Calculated properties

* free pair of neutral phosphorus and rhodium atoms, lowest electronic state found, positive if the Rh end is positive: scalar-relativistic r2SCAN dipole moment (1.8 Å apart) 0.59 D, dipole moment (2 Å apart) 1.79 D